ordered MgS0.5Se0.5 (I-42d, #122), -3% (001) biaxial strain | DFT (r2SCAN) | calculated band gap: 3.7 eV
MnPtO4 (P-1, #2) | vdW-DF-cx | largest spin moment on one atom: 2.747 μB
RbTlO2 (R3m, #160) | DFT (PBEsol) | calculated smallest direct gap: 1.019 eV
CaPbF4 (P4/mmm, #123) | HSE12 | calculated band gap: 6.2 eV